1. gamma-TiAl: r²SCAN frequency of the lowest Γ-point optical mode (negative values denote imaginary frequencies) 318.4 cm⁻¹
2. HfTiN2S (I4mm), -0.5% biaxial strain in the (001) plane: PET-OMAD-S (machine-learned potential) frequency of the lowest Γ-point optical mode (negative values denote imaginary frequencies) 55.60 cm⁻¹
3. Hf3Al2B4 (R32, No. 155), -0.8% axial strain in the [1-100] direction: GGA-PBEsol frequency of the lowest Γ-point optical mode (negative values denote imaginary frequencies) 114.6 cm⁻¹
4. Cs5AuO2Se (P4/mmm, No. 123), at the lattice parameters of Cs5AuO2Te: r²SCAN frequency of the lowest Γ-point optical mode (negative values denote imaginary frequencies) 26.34 cm⁻¹
5. LiYOSe (R3m, No. 160): GGA-PBEsol frequency of the lowest Γ-point optical mode (negative values denote imaginary frequencies) 124.1 cm⁻¹, mean high-frequency relative permittivity 5.662, direction-averaged n(0) 2.379, signed birefringence (nε − nω) -0.186
6. W2TiSiC4 (P3m1, No. 156), (0001) in-plane biaxial strain of +2%, no out-of-plane cell relaxation: PET-MAD-S 1.6 (machine-learned potential) frequency of the lowest Γ-point optical mode (negative values denote imaginary frequencies) 74.51 cm⁻¹
7. Hg8S3SeTe4 (P3m1, No. 156): Stillinger-Weber (force field) frequency of the lowest Γ-point optical mode (negative values denote imaginary frequencies) 15.80 cm⁻¹
8. Ti6IrBi (Pm-3, No. 200), under biaxial strain of +0.5% in the (001) plane: HSE frequency of the lowest Γ-point optical mode (negative values denote imaginary frequencies) 95.88 cm⁻¹
9. SrCa2NSb (P4/mmm, No. 123): PET-OMAD-S+D3(BJ) (machine-learned potential) frequency of the lowest Γ-point optical mode (negative values denote imaginary frequencies) 84.61 cm⁻¹
10. BaZn2SiGe (Imm2, No. 44): GGA-PBEsol frequency of the lowest Γ-point optical mode (negative values denote imaginary frequencies) 39.94 cm⁻¹, electron-phonon coupling constant λ 0.425, average distance an electron travels between collisions at 300 K 7.264 nm
11. MgCd2Se3 (Cmc21), +2% biaxial strain in the (001) plane: PET-OMAD-S (machine-learned potential) frequency of the lowest Γ-point optical mode (negative values denote imaginary frequencies) 35.21 cm⁻¹
12. Na3InP2 (Ibam, No. 72), (001) in-plane biaxial strain of -3%, no out-of-plane cell relaxation: r²SCAN frequency of the lowest Γ-point optical mode (negative values denote imaginary frequencies) 35.97 cm⁻¹, mean high-frequency relative permittivity 6.639, direction-averaged n(0) 2.577